Calculated properties

| compound | system | functional | result |
|---|---|---|---|
| the second transition state in the aqueous cleavage of the Si-Sb bond of SiH2(OH)-SbH2 (a cluster model of antimony-doped silicon) by F⁻ with NH4⁺ | 3 further explicit waters, etchant at 1 mol/L, its parts already together, associative path; at this point: Si-Sb breaks | ωB97M-V/SMD//B3LYP-D4 | Si–Sb(leaving group) Wiberg bond index 0.17; IAO net charge q(Si) of the central atom 1.39 e; leaving-antimony IAO charge -0.53 e |
| first intermediate in the aqueous cleavage of the Si-Sb bond of SiF3-SbH2 (a cluster model of antimony-doped silicon) by water | 3 further explicit waters, in pure water, associative path; at this point: adduct | ωB97M-V/SMD//B3LYP-D4 | Si–Sb(leaving group) Wiberg bond index 0.89; IAO net charge q(Si) of the central atom 1.64 e; leaving-antimony IAO charge 0.10 e; WBI(Si–O, new bond) 0.66 |
| the third transition state in the aqueous cleavage of the Si-Sb bond of SiF3-SbH2 (a cluster model of antimony-doped silicon) by F⁻ | 3 further explicit waters, etchant at 1 mol/L, associative path; at this point: Si-Sb breaks | ωB97M-V/SMD//B3LYP-D4 | Si–Sb(leaving group) Wiberg bond index 0.12; IAO net charge q(Si) of the central atom 2.03 e; leaving-antimony IAO charge -0.59 e |